[DFT (r2SCAN)] Mg2Zn7 (R-3m, No. 166): incompressibility = 76 GPa